Computed values

According to HSE06-D3(BJ)//r2SCAN+rVV10 with a ωB97M-V cluster correction, the reaction O-Ta(NMe2)4* + H2 → O-TaH(NMe2)3* + HNMe2 (co-reactant's ligand exchange; following O-H* + Ta(NMe2)5 → O-Ta(NMe2)4* + HNMe2; the grafted Ta is bonded to one O of the surface) on α-cristobalite SiO2(101) with 4.9 single silanols per nm² (1.63 nm² cell) (remark: r2SCAN+rVV10 missed its lab check on barriers) has an activation barrier (from the adsorbed state) of 1.03 eV, a transition-state energy (relative to the separated reactants) of 0.96 eV, a reverse barrier (from the adsorbed products) of 1.31 eV and an overall barrier (largest rise from any state to a later one, desorption included) of 1.03 eV.

According to RPBE//r2SCAN+rVV10, the etch step (*N)2SiF2 + H(g) → (*N)SiF2• + *NH (H• breaking the Si-N back bond, from the N side; once the site has reacted with 1 HF; the site also has a dative bond to *NH2) on β-Si3N4(0001) with 6.0 NH2 and 6.0 NH per nm² (1.50 nm² cell) (remark: r2SCAN+rVV10 missed its lab check on barriers; semilocal DFT tends to lower or remove radicals' barriers) has an activation barrier (from the adsorbed state) of 0.57 eV.

According to r2SCAN+rVV10, the reaction I* + H* → HI(g) (recombinative desorption) at two top atoms that face each other across a trough (Ge-I and Ge-H) on otherwise H-terminated Ge(110) (1.36 nm² slab cell) (remark: this method missed its lab check on barriers; no saddle was found) has an activation barrier of 2.66 eV.